Calculated properties

Within DFT (r2SCAN), an O atom (bonded to 2 In and 1 Ga; 2.86 Å from the defect) at an O vacancy (charge 0; the missing O was bonded to 2 Ga and 1 Zn; nearest metals Zn at 1.5 Å, Ga at 1.5 Å, Ga at 2.6 Å, In at 3.3 Å and In at 3.8 Å) in low-density a-InGaZnO₄ (ρ = 5.24 g/cm³) (remark: such values missed their lab check; a learned potential made the glass; includes a lasting rearrangement of the glass; the sign means little, as η is near 1) is found to have a ¹⁷O quadrupole coupling C_Q (eQV_zz/h) of 2.92 MHz and a quadrupolar asymmetry parameter η_Q of 0.90.